Computed values

* cyclo[C(CH2CH3)CH2CH2CH2CH2]* + * → cyclo[C(CH2CH3)CH2CH2CH2CH]* + H* on RuAl(110) (Al/Ru-terminated): optB88-vdW//rev-vdW-DF2 (remark: the same calculation in rev-vdW-DF2 missed its lab check) Ea from the adsorbed reactant 0.02 eV
* clean AlSb(110) surface, neutral Be atom on Al's site, 1.61 nm² cell: r2SCAN+rVV10 average Be–host bond length in the topmost atomic layer 2.43 Å, avg. Be-host bond length (Be in atomic layer 2) 2.48 Å, mean Be–host bond distance with Be in the 3rd atomic layer 2.49 Å, average Be–host bond length in the fourth layer 2.49 Å, mean bond length ⟨d(Be–host)⟩ for Be at a site in the 6th atomic layer 2.49 Å
* ferroelectric orthorhombic hafnium oxide, carbon replacing oxygen (CO), on the O site with 4 Hf neighbours at a mean 2.18 Å, net spin 1 μB at charge +3 and 0 μB at charge +2: HISS + one-dimensional multiphonon theory with HSE06 coupling (remark: it has rearranged away from the named sites; other routes probably dominate; such values missed their lab check badly, and real capture can be far faster) direct multiphonon electron capture cross-section at 300 K, charge state +3 4.4e-23 cm²
* wurtzite AlN in P63mc, K on Al's site, net spin 0 μB at charge +2 and 1 μB at charge +1: HISS (remark: the spin is unsure; may be a broken-symmetry spin state) total mass-weighted distortion ΔQ (+2/+1) 1.24 amu^½ Å, maximum displacement of any atom between the q = +2 and q = +1 geometries 0.10 Å
* amorphous In-Ga-Zn-O (In:Ga:Zn = 1:1:2), In atom (neighbours O at 2.02, 2.05, 2.12 and 2.15 Å; nearest metal Zn at 3.14 Å; 3.97 Å from the defect) at an O vacancy with one H 2.2 Å away (charge 0; as H on metal; the missing O was bonded to 2 Ga and 1 Zn; the metals nearest to the vacant site are Ga at 1.9 Å, Zn at 2.5 Å, Ga at 2.7 Å, Zn at 3.1 Å and Zn at 3.2 Å): LAK on r2SCAN geometries (remark: a learned potential made the glass; this form is never the stable one in HSE06) s-orbital spin population in the atom's PAW sphere 0.001 electrons, p-orbital spin population in the atom's PAW sphere 0.001 electrons, atomic d spin population ρd within the PAW radius 0.000 electrons
* reaction Rh(acac)(cod)* → Rh(CH3C(O)CHC(CH2)O)(cod)* + H* on Rh(211) precovered with 4.5 Si per nm², 1.78 nm² cell, acac: acetylacetonate, cod: 1,5-cyclooctadiene: rev-vdW-DF2 TS C···H distance (bond cleavage) 1.50 Å, imaginary frequency of the transition state (magnitude, rigid slab) 919 cm^-1, net atomic Bader charges summed over the adsorbate in the transition state -1.37 e, zero-point vibrational energy correction to the forward reaction barrier -0.18 eV
* pristine (0001) face of beta-Si3N4, band of the C-H stretch of CH3 bonded to two Si (the 3rd highest in wavenumber of 3 such; one mode per cell) at the reacting site after the step SiMe3(NMe2) → SiMe3* + NMe2*, 1.5 nm² cell: DFT-PBEsol (remark: not checked against measurements; the product may have lower forms) IIR per cell (E ⊥ surface) 75 km/mol
* amorphous In-Ga-Zn-O (In:Ga:Zn = 1:2:1), O atom (bonded to 2 Ga and 1 Zn; 1.76 Å from the defect) at interstitial H (charge +1; as a hydroxyl; nearest metals Ga at 2.4 Å, Ga at 2.8 Å, Ga at 2.8 Å, Zn at 2.8 Å and Ga at 2.9 Å): DFT-r2SCAN (remark: not checked against measurements; a learned potential made the glass; includes a lasting rearrangement of the glass; without the cell's charged background, about 0.2 eV higher per unit of positive charge; with the core hole its sign may differ) initial-state O 1s core-level shift (CLS) from the mean O binding energy in the defect-free film 0.34 eV, initial-state oxygen 1s core-electron binding energy minus that of the same atom without the defect 0.15 eV
* sphalerite (zinc sulfide), manganese interstitial (Mn_i): DFT-HSE06 (remark: a lower state may be missing; this method missed its lab check on levels) emission FWHM at 300 K for hole capture in charge state +1 0.56 eV
* anatase TiO2/ZrO2 (100) superlattice, 2 and 2 cation planes in turn, stress-free, space group P2/c, the ideal anatase cell's axes: PBEsol on r2SCAN+rVV10 geometries (remark: not checked against measurements) average a-axis dynamical effective charge of titanium 5.74 e, mean Ti BEC along b 5.73 e, average dynamical effective charge of titanium in the c direction 5.42 e, average a-axis dynamical effective charge of zirconium 6.32 e, mean Zr BEC along b 5.68 e, average dynamical effective charge of zirconium in the c direction 5.18 e
* cubic calcium fluoride, oxygen–fluorine complex (O_F–F_i), charge -1, C3v symmetry: PBEsol at r2SCAN's lattice O-F bond distance at the defect site 2.096 Å
* solid LaCl3 in P63/m, etch reaction LaCl3(s) + 2 CH3COOH(g) → LaCl(CH3COO)2(g) + 2 HCl(g): rev-vdW-DF2//r2SCAN+rVV10 (remark: only r2SCAN+rVV10 has a lab check's verdict) overall reaction energy per atom removed 2.72 eV
* MgZnSe2 in P-4m2, interstitial Ar, an ordered alloy, with the pure elements as reservoirs: rev-vdW-DF2 with HSE06 band edges (remark: a lower state may be missing; not checked against measurements) defect formation enthalpy with the Fermi energy at midgap 2.97 eV, stable charge state q at midgap EF 0.00 e
* otherwise H-covered Ge(110), reaction In(CH3)3(g) → In(CH3)2* + CH3* (dissociative adsorption) at two bonded surface atoms (bare Ge and bare Ge), 1.36 nm² cell: HSE06-D3(BJ)//r2SCAN+rVV10 with a ωB97M-V cluster correction (remark: not checked against measurements) adsorption energy before reaction (negative if bound) -0.79 eV, energy change on going from the separated reactants to the product -2.60 eV
* tetragonal lead titanate in P4mm, platinum replacing titanium (PtTi): r2SCAN with HSE06 band edges (remark: spin-orbit coupling matters here, and is left out; less sure for a partly filled d or f shell; the host's gap is unsure) (-2/0) transition level above the valence band 1.71 eV, (-2/0) transition level below the conduction band 1.34 eV, (-4/-2) transition level above the valence band 2.07 eV, (-4/-2) transition level below the conduction band 0.99 eV
* amorphous indium gallium oxide with an atomic In:Ga ratio of 1:2, In atom (bonded to 5 O; 3.58 Å from the defect) at an O vacancy holding one H (charge +1; as H on metal; the missing O was bonded to 2 In and 2 Ga; nearest metals Ga at 1.9 Å, In at 2.1 Å, In at 2.3 Å, Ga at 2.5 Å and Ga at 3.7 Å): HSE06 on r2SCAN geometries (remark: such values missed their lab check, which had only other elements; a learned potential made the glass; the structure isn't a minimum in HSE06) nuclear quadrupole interaction constant C_Q(¹¹⁵In) 211 MHz